Simulation summary

We ran DFT-HSE06 on Li on Al's site next to a vacancy of N in wurtzite AlN (P63mc) (charge 0, spin 1/2, about Cs symmetry, nucleus: Li with 3 N at 1.94 to 1.96 Å, part of the defect, 3.42 Å from the atom with the most spin) and found that its isotropic hyperfine constant a(⁷Li) is 0.03 MHz, its ⁷Li dipolar hyperfine coupling T (A∥ = a_iso + 2T) is 1.54 MHz, its ⁷Li quadrupole coupling constant (QCC) is -0.41 MHz, its nuclear quadrupole coupling asymmetry η is 0.11, its site spin magnetisation (Voronoi-cell integration) is 0.076 electrons and its atomic p spin population ρp (PAW sphere) is 0.002 electrons.